Computed values

ω-titanium, biaxially strained by -0.5% in the (0001) plane by DFT (PBEsol) → phonon-limited resistivity at 300 K 47.3 μΩ cm; vs lab value: unstrained Ti (phase not stated): resistivity 42 μΩ cm (273 K, bulk metal)